First-principles data

HSE06+D3 gives tetrafluorogermane in C2/c (+1% isotropic strain within the (010) plane) a cell parameter a of 9.285 Å, a b of 4.448 Å, a unit-cell edge length c of 8.630 Å, a volumetric mass density of 3.108 g/cm³, a mean distance to the closest neighbouring atom of 1.690 Å and a minimum first-shell distance around F of 1.690 Å. In experiments on unstrained GeF4 (I-43m), the density is 3.148 g/cm³ (solid).

PBEsol predicts that dhcp cobalt metal in P63/mmc (ferromagnetic configuration) has a cell parameter a of 2.453 Å, a unit-cell edge length c of 7.946 Å, a volumetric mass density of 9.452 g/cm³ and a mean distance to the closest neighbouring atom of 2.440 Å. As measured, Co (α, hcp, P63/mmc) has a density of 8.9 g/cm³ (293 K).

HSE06 gives ordered KSbS0.5Se1.5 in P1 (at 2 GPa) a cell parameter a of 6.257 Å, a b of 6.375 Å, a unit-cell edge length c of 7.023 Å, a volumetric mass density of 4.109 g/cm³, a mean distance to the closest neighbouring atom of 2.677 Å and a minimum first-shell distance around Sb of 2.420 Å.

r2SCAN predicts that the cesium iridium fluoride CsIrF6 in R-3m (uniaxial strain ∥ [0001]: +0.75%) has a cell parameter a of 7.975 Å, a unit-cell edge length c of 7.991 Å, a volumetric mass density of 4.970 g/cm³, a mean distance to the closest neighbouring atom of 2.049 Å, a minimum first-shell distance around Ir of 1.903 Å and a maximum first-shell Ir–neighbour separation r_max of 1.903 Å.

HSE06 predicts that chalcopyrite zinc germanium diarsenide in I-42d (at 1 GPa) has a cell parameter a of 5.668 Å, a unit-cell edge length c of 11.16 Å, a volumetric mass density of 5.335 g/cm³, a mean distance to the closest neighbouring atom of 2.435 Å, a minimum first-shell distance around Zn of 2.453 Å and a maximum first-shell Zn–neighbour separation r_max of 2.453 Å. Measurements on ZnGeAs2 (chalcopyrite, I-42d) at ambient pressure find a = 5.672, c = 11.153 Å (298 K) and a density of 5.32 g/cm³.

r2SCAN predicts that ScNb3C2P2 in P3m1 has a cell parameter a of 3.304 Å, a unit-cell edge length c of 11.83 Å, a volumetric mass density of 6.082 g/cm³, a mean distance to the closest neighbouring atom of 2.326 Å, a minimum first-shell distance around Nb of 2.231 Å and a maximum first-shell Nb–neighbour separation r_max of 2.254 Å.

r2SCAN gives In7N2PAs4 in Imm2 a cell parameter a of 4.091 Å, a b of 4.092 Å, a unit-cell edge length c of 39.80 Å, a volumetric mass density of 5.793 g/cm³, a mean distance to the closest neighbouring atom of 2.455 Å and a minimum first-shell distance around As of 2.595 Å.

r2SCAN predicts that SrIrNi in Imma has a cell parameter a of 5.247 Å, a b of 5.373 Å, a unit-cell edge length c of 7.580 Å, a volumetric mass density of 10.52 g/cm³, a mean distance to the closest neighbouring atom of 2.794 Å and a minimum first-shell distance around Ni of 2.668 Å.